* InCrCl6 (space group C2): DFT-r2SCAN net magnetic moment 0.00 μB per atom
* ScZrSn (space group P4/nmm): DFT-r2SCAN net magnetic moment 0.00 μB per atom
* NbO2I (space group Pnma): r2SCAN+D4 net magnetic moment 0.00 μB per atom
* La3Pd4Zn4 (space group Immm): DFT-r2SCAN net magnetic moment 0.00 μB per atom
* tavorite LiV(PO4)F: r2SCAN+U (remark: the magnetic order is undecided) net magnetic moment 0.25 μB per atom
* La3Nb8O24 (space group C2/m): DFT-r2SCAN net magnetic moment 0.00 μB per atom
* BaTi2O5 (space group Pnma): DFT-r2SCAN net magnetic moment 0.00 μB per atom
* Cu2Mg3(AsO4)4 (space group P1): r2SCAN+U net magnetic moment 0.00 μB per atom
* TaPt6Zn (space group P4/mmm): DFT-r2SCAN net magnetic moment 0.00 μB per atom
* Ba2FeO3Br (space group P4/nmm): r2SCAN+U+rVV10 net magnetic moment 0.00 μB per atom
* YSc3S6 (space group P21/m): r2SCAN+rVV10 net magnetic moment 0.00 μB per atom
* Mg(SCN)2 (space group C2/m): DFT-r2SCAN net magnetic moment 0.00 μB per atom
* Sb3O7F (space group Cmmm): r2SCAN+rVV10 net magnetic moment 0.00 μB per atom
* BiTe (space group Fm-3m): r2SCAN+rVV10 net magnetic moment 0.00 μB per atom
* AgZn2F5 (space group Cmcm): DFT-r2SCAN net magnetic moment 0.00 μB per atom
* Ti4O5 (space group I4/m): r2SCAN+U net magnetic moment 0.00 μB per atom